Calculations on the (110) surface of Ca4Au5In [P4/mmm] (10.1 Å film) with DFT-PBEsol yield an electron work function of 3.09 eV.